compound & space group & method & remark & result \\
\hline
trirutile-type magnesium bismuthate & - & r²SCAN & - & formation energy -1.39 eV atom⁻¹ \\
Zr$_{2}$W$_{2}$C$_{3}$ & C2/m, no. 12 & PBE0 & - & magnetic moment per atom 0.00 Bohr magnetons per atom \\
Ti$_{6}$Fe$_{5}$In$_{2}$ & I4/mmm, no. 139 & r²SCAN & - & formation energy -0.18 eV atom⁻¹ \\
AgGe$_{20}$O$_{36}$ & P$\bar{1}$, no. 2 & r²SCAN & - & formation energy -1.68 eV atom⁻¹ \\
Ga$_{4}$Nb$_{3}$O$_{14}$ & P$\bar{1}$, no. 2 & r²SCAN & the magnetic order is undecided & magnetic moment per atom 0.05 Bohr magnetons per atom \\
Ba$_{8}$Zr$_{3}$Ta$_{4}$O$_{24}$ & I4/mmm, no. 139 & r²SCAN & - & bulk modulus B$_{0}$ 148 GPa \\
K$_{2}$La$_{2}$Se$_{3}$ & R$\bar{3}$m, no. 166 & vdW-DF-cx & - & volume per atom 35.2 Å3/atom \\
TbH2Cl & R-3m & HSE06+D3 & - & formation energy -1.43 eV atom⁻¹ \\